DFT results

TbNdH2I4 (space group P-6m2) was studied in r²SCAN+rVV10, where its effective mass of electrons equals 0.99 m0.
Within r2SCAN meta-GGA, FrLiSO3·2H2O (space group Cm) is found to have an atomic volume of 13.0 Å³/atom.
Within r²SCAN+rVV10, Sr2CeNpAs4 (space group P2/m) is found to have an atomic volume of 28.1 Å³/atom.
Within r2SCAN meta-GGA, Zn4Au3Ca2Ge (space group P-4m2) is found to have a CIE L* of 88, a CIELAB a* of -3, a color parameter b* of 4 and a metric chroma C*ab of 5.